crystal & space group & case & measured & functional & remark & result \\
\hline
HfTa2NbC4 & Pmm2 & Zr substituting for Ta (site 2 of 2), 1 in 8 & - & DFT-r2SCAN & - & unit-cell parameter a 3.194 Å; lattice parameter b 4.520 Å; unit-cell parameter c 6.406 Å; average distance from the dopant site to its 6 nearest neighbors 2.294 Å; atomic volume change ΔΩ/Ω$_0$ 0.945 % \\
CuCrGeS4 & C2/m & neutral Ge-on-S antisite (next to 1 Cr, 1 Cu and 2 Ge), 28-atom cell & - & DFT (LDA) & doubtful: the moment doesn't fit the electron count, so bands are partly filled on this k-mesh & total spin magnetic moment of the cell 1.256 μB; maximum spin magnetic moment on a single atom 2.898 μB \\
GaAlSe$_3$ & C2/m, monoclinic & - & - & r2SCAN+D4 & - & calculated VBM–CBM gap 1.80 eV \\
cubic boron monoarsenide (110) & F-43m, cubic & t$_{film}$ = 6.8 Å & BAs (cubic, F-43m): band gap = 2.1 eV (single crystal, (110) face, approximate, interior of cleaved surface, p-type, possible tip-induced band bending, scanning tunnelling spectroscopy) & LAK & - & calculated VBM–CBM gap 0.91 eV \\
TiRu2Si & Fm-3m & (110) surface, 10.5 Å film & - & DFT-r2SCAN & - & mean nearest-neighbor separation 2.536 Å; vertical distance between the film's topmost and bottommost nuclei 8.523 Å; shortest interatomic distance d$_{min}$ 2.469 Å \\
Cr$_4$SnS$_8$ (110) & F-43m, cubic & t$_{film}$ = 10.6 Å & - & HSE12s & - & net magnetization 0.82 μB per atom \\
MnPdO4 & P-1 & W substituting for Mn, 1 in 6 & - & DFT-r2SCAN & doubtful: the moment doesn't fit the electron count, so bands are partly filled on this k-mesh & total spin magnetic moment of the cell 3.954 μB; maximum spin magnetic moment on a single atom 2.650 μB \\
CrSe2 & P-3m1 & - & - & r2SCAN+rVV10 & - & N(E) within ~0.4 eV of E$_F$ 0.510 states/eV per atom; degree of spin polarisation around E$_F$ 52.69 %; maximum spin magnetic moment on a single atom 2.843 μB \\